Simulation summary

Ba1 Cu1 Ge2 Si1 (space group #107) by LDA → formation energy -0.39 eV/atom
Ga7 P1 Sb6 (space group #119) by r2SCAN+SOC → formation energy -0.24 eV/atom
Al1 Ir1 O4 (space group #65) by r2SCAN → formation energy -1.82 eV/atom
N1 Sc3 Si1 (space group #127) by MS-B86bl → formation energy -1.07 eV/atom
B2 Mg1 N4 Na2 Zn1 (space group #21) by WC → formation energy -0.62 eV/atom
Au1 La2 Pt1 (space group #123) by r2SCAN → formation energy -0.99 eV/atom
Al3 Ga2 Sc1 (space group #115) by PBEsol → formation energy -0.25 eV/atom
Na2 Si1 Sr1 Te4 (space group #121) by MS2 (remark: doubtful: it includes the strain energy of another functional's geometry) → formation energy -0.85 eV/atom
Ag3 P1 S4 (space group #121) by SevenNet-0 (machine-learned potential) → formation energy -0.18 eV/atom
F6 Sr1 Ti1 (space group #148) by r2SCAN → formation energy -3.92 eV/atom
Co4 Mg1 Se3 Te2 (space group #1) by HSE06 (remark: doubtful: it includes the strain energy of another functional's geometry) → formation energy -0.20 eV/atom
orthorhombic GeSe by r2SCAN-L (remark: doubtful: it includes the strain energy of another functional's geometry) → formation energy -0.22 eV/atom [measured: formation enthalpy -50.3 kJ/mol (298.15 K, fluorine combustion calorimetry)]
Co1 Ga2 (space group #123) by MACE-MPA-0 (machine-learned potential) → formation energy -0.31 eV/atom
Cd2Zn2STe3 (space group Amm2) by r2SCAN+SOC → formation energy -0.59 eV/atom
Bi1 O6 Ra2 Y1 (space group #12) by LDA (remark: doubtful: it includes the strain energy of another functional's geometry) → formation energy -2.78 eV/atom
Ge1 Mg3 N1 (space group #221) by PET-OMat-S (machine-learned potential) → formation energy -0.46 eV/atom
ordered In$_{0.6}$Al$_{0.4}$Sb (space group #119) by mBEEF (remark: doubtful: it includes the strain energy of another functional's geometry) → formation energy -0.22 eV/atom
SrLu2O4 (space group Fd-3m) by MACE-MPA-0 (machine-learned potential) → formation energy -3.58 eV/atom
Ir1 Ti1 Zr1 (space group #74) by vdW-DF2 (remark: doubtful: it includes the strain energy of another functional's geometry) → formation energy -0.75 eV/atom
As4 Ba1 Ge4 Sr1 (space group #10) by HSE06 (remark: doubtful: it includes the strain energy of another functional's geometry) → formation energy -0.43 eV/atom
Ag1 Si1 Y2 (space group #38) by MS-PBEl → formation energy -0.58 eV/atom
ordered HfIn$_{0.5}$Ga$_{0.5}$ (space group #123) by optB86b-vdW → formation energy -0.32 eV/atom
Co1 Ge1 Rh2 Y2 (space group #12) by r2SCAN → formation energy -0.70 eV/atom
Al1 Bi1 In3 P3 (space group #160) by LDA (remark: doubtful: it includes the strain energy of another functional's geometry) → formation energy -0.15 eV/atom